Calculated properties

- NbTaCs₂O₆ in Pmm2, #25: SCAN (remark: doubtful) average electron effective mass 0.54 mₑ
- Zn₃Be₂S₄Se in R3m, #160, +2.4% uniaxial strain along [11-20], other dimensions held: r²SCAN (remark: doubtful) average electron effective mass 0.24 mₑ
- SnTiSr₂O₆ in Fm-3m, #225: PBEsol (remark: doubtful) average electron effective mass 2.89 mₑ
- Zr₃Si₃N₈ in R3, #146: r2SCAN+rVV10 average electron effective mass 1.08 mₑ
- Sn5ZnSSe5 in Pm: PBEsol (remark: doubtful) average electron effective mass 0.40 mₑ
- silver(I) sulfate (Ag₂SO₄) in Fddd, #70, on the lattice of Na2SO4: PBEsol average electron effective mass 0.43 mₑ
- BiSbSe₂Te in P2/m, #10: rev-vdW-DF2 average electron effective mass 0.11 mₑ
- LaSrRbTeO₆ in F-43m, #216, at 3 GPa: PBE average electron effective mass 0.54 mₑ
- Pb₅SSe₄ in Immm, #71, +3.6% uniaxial strain along [001], other dimensions held: PBE average electron effective mass 0.15 mₑ
- CdHgZn6S8 in P3m1: PBEsol average electron effective mass 0.16 mₑ
- BST50 (BaSrTi₂O₆) in Amm2, #38, at 4 GPa: r²SCAN average electron effective mass 0.65 mₑ
- cesium strontium bromide (CsSrBr₃) in Pnma, #62: PBE average electron effective mass 0.36 mₑ
- HfSnO4 in R-3m: optB86b-vdW average electron effective mass 0.36 mₑ
- Al₃AsSb₂ in I-4m2, #119: PBE+D3 average electron effective mass 0.12 mₑ
- soda niter (sodium nitrate): PBE average electron effective mass 2.45 mₑ
- orthorhombic TiLa₂O₅, -2% uniaxial strain along [100]: PBE average electron effective mass 2.49 mₑ